Crystal & Space group & Case & Method & Mean atomic volume [A^3/atom] \\
\hline
YZn2Ga2 & I4/mmm, #139 & under 1.5 GPa & SevenNet-l3i5 (machine-learned potential) & 18 \\
ordered YZn2Al0.5Ga1.5 & C222, #21 & - & MACE-MPA-0 (machine-learned potential) & 18 \\
SrRuGe3 & I4mm, #107 & - & OFR2 & 20 \\
Nb2Au & P4/nmm, #129 & - & HSE06 & 18 \\
HRhS2 & Pmn21, #31 & - & HSE06+D3(BJ) & 15 \\
La3In2 & Immm, #71 & (010) plane strained biaxially by -2.4% & r2SCAN & 31 \\
ordered Sc3Al0.5Ga0.5Si2 & C2/m, #12 & (001) plane strained biaxially by -1.6% & r2SCAN & 18 \\
MgNb2Ni3 & P4/mmm, #123 & - & HSE06 & 14 \\
LaAg2Al2 & I4/mmm, #139 & (110) plane strained biaxially by +0.75% & PBEsol & 21 \\
K2RbOBr & P4/mmm & - & LDA & 27 \\
TaNb3Mo2C3 & P3m1, #156 & - & PBEsol & 13 \\
NbVO5 & Ama2, #40 & (001) plane strained biaxially by +3.6% & PBEsol & 20 \\
MgZn2F6 & P-31m, #162 & under 8 GPa & PBEsol & 10 \\
MgPtSi & P4/nmm, #129 & - & LDA & 17 \\
cubic Cs2AgSbBr6 & - & - & LAK & 37 \\
ScO2 & C2/m, #12 & - & r2SCAN & 11 \\